the gas-phase reaction [Lu(OMe)3]2 → 2 Lu(OMe)3 by a collision-limit estimate on ωB97M-V//PBE0-D3(BJ) (remark: not checked against measurements) -> common logarithm of an upper bound on the high-pressure-limit rate constant in s⁻¹ at 200 °C -9.4, common logarithm of an upper bound on the high-pressure-limit rate constant in s⁻¹ at 300 °C -4.0, common logarithm of an upper bound on the high-pressure-limit rate constant in s⁻¹ at 400 °C -0.2
triclinic HfZrO4 (P-1, No. 2), tantalum in an interstitial position, an ordered alloy, in the growth that favours it most, with chemical potentials relative to the elements of 0 eV for Ta by r²SCAN with HSE06 band edges (remark: a lower state may be missing; not checked against measurements) -> formation energy in the +3 charge state with the Fermi level at the valence band maximum -5.90 eV, formation energy in the +2 charge state with the Fermi level at the valence band maximum -2.70 eV, formation energy in the +1 charge state with the Fermi level at the valence band maximum 1.22 eV